Computed values

stishovite (SiO2) (space group P42/mnm), (100) surface, 4.2 Å film
functional: revTPSS
electron affinity: 3.90 eV
measured: SiO2 (amorphous): electron affinity = 0.9 eV (298 K)

BeCd3Te4(100) slab (space group I-42m), 9.4 Å thick film
functional: HSEsol
electron affinity: 4.57 eV

NaMg2AlS4(100) slab (space group I-42m), 15.0 Å thick film
functional: PBEsol
electron affinity: 3.95 eV

Ca2SiO4(001) slab (space group C2/c), 8.9 Å thick film
functional: SG4
electron affinity: 2.25 eV

SrCu2Se2(11-20) slab (space group P-3m1), 8.2 Å thick film
functional: HSE06
electron affinity: 2.47 eV

MgCd2S3(100) slab (space group Cmc21), 6.1 Å thick film
functional: r2SCAN
electron affinity: 3.59 eV

HgTeSe2, 2D sheet
functional: PBEsol
electron affinity: 3.83 eV

BaH4O2Br2(001) slab (space group C2/c), 11.4 Å thick film
functional: r²SCAN-L
electron affinity: 1.66 eV

CsLiMgS2 (space group I-4m2), (100) surface, 8.3 Å film
functional: SCAN+rVV10
electron affinity: 1.77 eV

GaAlAsSb (space group Pmm2), (010) surface, 18.8 Å film
functional: PBEsol
electron affinity: 4.21 eV

ZnSeF (space group C2), (100) surface, 10.2 Å film
functional: r2SCAN
electron affinity: 4.76 eV

SnPt2S2Se4 (space group C2/m), 2D sheet, 1 layer thick
functional: r2SCAN
electron affinity: 4.49 eV

Tl2CO3(001) slab (space group C2/m), 6.4 Å thick film
functional: HSE06
electron affinity: 2.03 eV

BaCaCdAs2(100) slab (space group Cmc21), 4.4 Å thick film
functional: TM
electron affinity: 1.82 eV

Cd4HgSeTe4(100) slab (space group Imm2), 6.8 Å thick film
functional: r2SCAN
electron affinity: 3.84 eV

ZnV2O6(110) slab (space group Amm2), 5.6 Å thick film
functional: OFR2
electron affinity: 5.41 eV

RbSrCl2Br(100) slab (space group P4/mbm), 11.4 Å thick film
functional: PBEsol
electron affinity: 2.26 eV

Zn2SiO4 (space group I-42m), (101) surface, 4.0 Å film
functional: r2SCAN
electron affinity: 3.81 eV

La2ZnIrO6 (space group P21/c), (010) surface, 8.6 Å film
functional: r2SCAN
electron affinity: 4.40 eV

SbAsTe3 (space group Pnma), 2D sheet, 3L
functional: r²SCAN+D3(BJ)
electron affinity: 4.17 eV

Ca2Pb(100) slab (space group Pnma), 18.4 Å thick film
functional: vdW-DF2
electron affinity: 2.91 eV

Cs2CaCl2I2(100) slab (space group I4/mmm), 13.5 Å thick film
functional: PBEsol+D3(BJ)
electron affinity: 0.91 eV

Cs2Pt2NiSe4 (space group Fmmm), (110) surface, 5.7 Å film
functional: HSE12s
electron affinity: 3.49 eV

NiSeO3(100) slab (space group Pnma), 11.7 Å thick film
functional: r²SCAN+rVV10
remark: not the ground state
electron affinity: 5.39 eV